Simulation summary

| Compound | Symmetry | Theory | Density [g/cm³] | Energy above competing phases [meV/atom] | States at Fermi level [per eV per atom] |
|---|---|---|---|---|---|
| Tb2SeS | #160 | r2SCAN | 7.80 | -4 | 0.13 |